formula; space group; system; functional; areal ballistic conductance for transport normal to the (001) plane [×10¹⁵ S/m²]; areal ballistic conductance for transport normal to the (100) plane [×10¹⁵ S/m²]; areal ballistic conductance for transport normal to the (110) plane [×10¹⁵ S/m²]; areal ballistic conductance for transport normal to the (101) plane [×10¹⁵ S/m²]; areal ballistic conductance for transport normal to the (111) plane [×10¹⁵ S/m²]
IrIn3; P42/mnm; r2SCAN structure; PBEsol; 0.170; 0.142; 0.139; 0.150; 0.149
BaCu8P4; I4/m; r2SCAN structure; r2SCAN; 0.483; 0.269; 0.273; 0.469; 0.457
tetragonal lanthanum iridium phosphide LaIrP; No. 109; structure optimized with r2SCAN; LAK; 0.298; 0.363; 0.422; 0.377; 0.426
tetragonal strontium rhodium germanide SrRh2Ge2; No. 139; structure optimized with r2SCAN; r2SCAN; 0.398; 0.320; 0.319; 0.346; 0.328